According to r²SCAN, the (001) face of gadolinite-(Y) (Y$_{2}$Be$_{2}$FeSi$_{2}$O$_{10}$) has a γ$_{surf}$ of 1.3 J/m².
At the r²SCAN+rVV10 level, Li$_{4}$CuGa$_{2}$SbS$_{8}$(001) in P$\bar{4}$2m (remark: may be polar) shows a γ$_{surf}$ of 1.3 J/m².
According to PBEsol, Pt$_{2}$AlGe(100) in P2$_{1}$/c has a γ$_{surf}$ of 1.3 J/m².
According to r²SCAN, Li$_{2}$Ta$_{7}$Se$_{12}$ in P$\bar{3}$1m has a ΔE$_{f}$ of -1.0 eV atom⁻¹.
At the r²SCAN+rVV10 level, CdBeSiS4 in I-4 shows a magnetization M of 0.0 μB per atom.
According to r²SCAN, NiFe2O4 in I-42d has a V/N of 10 A^3/atom.
According to HSE06, AgAlSeS in Pna21 has a calculated band gap of 2.9 eV.
According to r²SCAN+rVV10, the (0001) surface of Cd2Co(BF4)2F6 in P-3 has an E$_{vac}$ − E$_{VBM}$ (semilocal DFT) of 10.53 eV and a semilocal EA of 9.59 eV.
At the r²SCAN level, SmNi2Si2(103) in I4/mmm (treated as non-magnetic) shows a WF of 4.0 eV.
At the r²SCAN level, TiWMn$_{2}$ in Fm$\bar{3}$m shows a bulk modulus K of 259 GPa.
At the HSE06 level, CuNb$_{2}$F$_{14}$ in C2 shows a calculated E$_{g}$ (direct) of 2.54 eV and a calculated E$_{g}$^SOC of 2.48 eV.
At the r²SCAN+U level, RbNiO$_{2}$ in I$\bar{4}$2d shows a bulk modulus K of 66 GPa.